Computed values

formula & space group & theory & remark & energy of formation [eV/atom] \\
\hline
Y$_{3}$ZnC & Pm-3m, cubic & HSE06 & doubtful: it includes the strain energy of another functional's geometry & -0.35 \\
InTi$_{4}$N$_{2}$S & P-6m2, hexagonal & LDA & doubtful: it includes the strain energy of another functional's geometry & -1.64 \\
SnRaCl$_{3}$F$_{3}$ & P1, triclinic & r2SCAN & - & -2.56 \\
Cu$_{2}$O$_{3}$ & Fdd2, orthorhombic & r2SCAN & doubtful: two programs disagree under PBEsol & -0.56 \\